DFT results

At the r2SCAN level, the (1 1 1) In17AuSb6S36 surface (space group Pm) (remark: perhaps lowered by a distortion) shows a surface energy σ of 0.26 J/m2.
At the r2SCAN level, the (2 1 1) keatite SiO2 surface shows a surface energy σ of 2.02 J/m2. Experiment gives SiO2 (amorphous) a mean surface energy of 0.27 J/m² (surface enthalpy).
At the r2SCAN level, the (1 1 2) Ga6PdLa surface (space group P4/mmm) shows a surface energy σ of 1.01 J/m2.
At the r2SCAN+rVV10 level, the (3 0 1) PbCs surface (space group I4_1/acd) (remark: perhaps lowered by a distortion) shows a surface energy σ of 0.32 J/m2.
At the r2SCAN level, the (1 1 -1) Y4GaO10As surface (space group Cc) shows a surface energy σ of 1.21 J/m2.
At the r2SCAN level, the (0 1 1) LiB3N surface (space group P2_1/c) (remark: perhaps lowered by a distortion) shows a surface energy σ of 1.71 J/m2.
At the r2SCAN level, the (0001) MgSi2C2 surface (space group R-3m) (remark: may be polar) shows a surface energy σ of 2.29 J/m2.
At the r2SCAN level, the (0 1 0) AlTeAt surface (space group Pnma) shows a surface energy σ of 0.04 J/m2.
At the r2SCAN level, the (2 1 1) Zn3Pt12Ca surface (space group Im-3m) shows a surface energy σ of 1.65 J/m2.
At the r2SCAN level, the (0 1 0) AlNiSc surface (space group Cmcm) (non-spin-polarized) shows a surface energy σ of 1.60 J/m2.
According to r2SCAN, the (111) surface of PtCu2Au5 (space group P4/mmm) has a surface energy σ of 1.22 J/m2.
At the r2SCAN level, the (1 1 1) Be2CuNi surface (space group Fm-3m) (non-spin-polarized) shows a surface energy σ of 2.32 J/m2.